{"formula": "C11b Ni2Ta", "case": "relaxed using the r2SCAN functional", "xc": "DFT-PBEsol", "remark": "the lattice has imaginary phonons at 295 K in one or more functionals", "a-axis ρ₀λ figure of merit in the constant-mean-free-path approximation [×10⁻¹⁶ Ω m²]": 12.1, "ρ₀λ product along c (constant mean free path approximation) [×10⁻¹⁶ Ω m²]": 15.1, "ratio λ/⟨σ⟩ of mean free path to direction-averaged conductivity (constant λ) [×10⁻¹⁶ Ω m²]": 13.0}
{"formula": "reaction Ti(N(CH3)2)3(Cp)* → Ti(CH3NCH2)(N(CH3)2)2(Cp)* + H* on Al-terminated Al3Ti(110)", "xc": "harmonic transition-state theory on RPBE//rev-vdW-DF2", "remark": "the reactant is unbound in this method, so this means little", "log10 of the forward rate constant in s⁻¹ at 200 °C": -3.9, "log10 of the forward rate constant in s⁻¹ at 300 °C": -1.1, "log10 of the forward rate constant in s⁻¹ at 400 °C": 0.8}
{"formula": "clean (0001) facet of Co", "case": "(benzene)(1,3-cyclohexadiene)ruthenium adsorbed, 10 Pa gas pressure, 0.84 nm² cell", "xc": "transition-state theory on optB88-vdW//r2SCAN+rVV10", "remark": "not checked against measurements; crowded by its periodic images; the adsorbed molecule has a nearly broken bond", "log10 of the equilibrium fractional coverage of the molecular (non-dissociated) precursor state at 250 °C, ignoring its reactions": 0.0}
{"formula": "Se on S's site in free-standing monolayer 1T-SnS2", "xc": "r2SCAN+rVV10 with spin–orbit coupling", "remark": "such values missed their lab check", "(0/2+) transition level above the valence band [eV]": -0.28, "(0/2+) transition level below the conduction band [eV]": 2.23, "absolute (+2/0) transition level (vacuum level = 0) [eV]": -7.39}
{"formula": "gas-phase reaction BEt3 + H2S → BEt2(SH) + C2H6", "xc": "ωB97M-V//PBE0-D3(BJ)", "remark": "not checked against measurements; the barrier from the reactants' complex may be much higher", "enthalpy of activation at 298 K (one step, relative to separated reactants) [kJ/mol]": 85.8, "single-step activation free energy from separated reactants at 298 K and 1 bar [kJ/mol]": 134, "single-step activation free energy from separated reactants at 500 K and 1 bar [kJ/mol]": 166, "single-step activation free energy from separated reactants at 700 K and 1 bar [kJ/mol]": 197}
{"formula": "hydrogenated amorphous SiCN with 39 atomic percent hydrogen (simulated as Si36N22C28H54)", "case": "reaction Si-N + H2 → Si-H + H-N of one molecule with one Si-N bond, at one Si–N bond (1.79 Å) chosen for its low-lying transition state, where the attacked Si has 1 N and 3 C neighbors and the leaving N has 3 Si, at 106° and 115° to the bond", "xc": "PBE0-D3(BJ) on r2SCAN+rVV10 geometries", "remark": "the glass is a bond-switching model; the highest of 2 saddles", "theoretical Γ-point band gap of the cell at the transition state [eV]": 5.02}
{"formula": "GaInZnO4", "sg": "R3m", "case": "Pt in an interstitial position (Pt_i)", "xc": "hybrid DFT (HSE06)", "remark": "a lower state may be missing; spin-orbit coupling matters here, and is left out; less sure for a partly filled d or f shell; the host's gap may be too narrow; this method missed its lab check", "(2+/4+) transition level above the valence band [eV]": 0.90, "(2+/4+) transition level below the conduction band [eV]": 2.14}
{"formula": "Co substituting for Al at the Σ3 (111)[1-10] symmetric tilt grain boundary in CsCl-type RuAl", "case": "1.62 solute atoms per nm²", "xc": "RPBE", "remark": "not checked against measurements", "energy of segregation from the same kind of site in bulk RuAl to the most stable site (negative if bound) [eV]": -0.21}